formula & space group & functional & mean atomic volume [Å3/atom] \\
\hline
monoclinic CaSr2Ge2N2 & P21/m, No. 11 & DFT-r2SCAN & 21.3 \\
cubic ordered Mg0.125Zn0.875Te & F-43m, No. 216 & r²SCAN+rVV10 & 28.8 \\